First-principles data

Mn2FeRh4Sb (P4/mmm) was studied in DFT (r2SCAN), where its B_0 equals 182 GPa.
monoclinic CoPtGe2 (P21/m) was studied in DFT (r2SCAN), where its B_0 equals 170 GPa.
Within DFT (r2SCAN), trigonal Zn2Hf4N3 (P-3m1) is found to have a B_0 of 167 GPa.
cubic VRu4Ge3 (Im-3m) was studied in DFT (r2SCAN), where its B_0 equals 247 GPa.